HSE06 run on SiGe5 (P6_3mc) finished: computed band gap = 0.59 eV
LDA run on GaAlS2Se (Cm) finished: computed band gap = 1.66 eV
PBEsol run on Ca2LaNi (P4mm) finished: resistivity times mean free path, ρλ (mean over directions) = 19.93 10⁻¹⁶ Ω m², resistivity times mean free path, ρλ (in the basal plane) = 17.70 10⁻¹⁶ Ω m², resistivity times mean free path, ρλ (along c) = 26.66 10⁻¹⁶ Ω m², Poisson's ratio (Hill average) = 0.311, longitudinal speed of sound in a polycrystal = 3.502 km/s, transverse speed of sound in a polycrystal = 1.836 km/s
PBEsol+D3(BJ) run on BaLaAuO4 (I4mm) finished: density of states within about 0.2 eV of the Fermi level = 0.392 states/eV per atom
PET-OMAD-S (machine-learned potential) run on Ti3Ta2NbW3Al3 (Cmm2) finished: bulk modulus = 162 GPa
PET-OMat-S (machine-learned potential) run on Co3RuPd4Si4 (I-42m) finished: volume = 13.4 Å³ per atom
r²SCAN run on SrGeF6 (Fm-3m), under biaxial strain of +2.4% in the (111) plane, other dimensions fixed finished: lowest optical phonon at the zone centre (negative if imaginary) = 48.15 cm⁻¹, mean electronic relative permittivity = 1.767, long-wavelength refractive index (mean over directions) = 1.329, birefringence (extraordinary less ordinary index) = -0.003
r²SCAN run on luzonite-type In0.25Ga0.75N finished: bulk modulus = 178 GPa